First-principles data

| Formula | Method | Remark | Relative energy of substitutional Ta, referenced to the most stable Ta state there [eV] | Energy of the Ta_Mo–V_Mo pair relative to the most stable Ta state there [eV] |
|---|---|---|---|---|
| bulk diffusion of tantalum in bcc molybdenum | r²SCAN | this method missed its lab check | 0.00 | 3.06 |